formula  space group  functional  result
BaTe3  Pmm2  r²SCAN+rVV10  shortest Te–Te distance 2.97 Å; nearest-neighbour bond length d(Ba–Te) 3.60 Å
Li6FeV(CO3)2(PO4)2  Pm  r²SCAN+U  nearest-neighbour bond length d(C–O) 1.28 Å; nearest-neighbour bond length d(P–O) 1.52 Å; nearest-neighbour bond length d(Li–O) 1.87 Å; nearest-neighbour bond length d(Fe–O) 2.04 Å; nearest-neighbour bond length d(V–O) 2.05 Å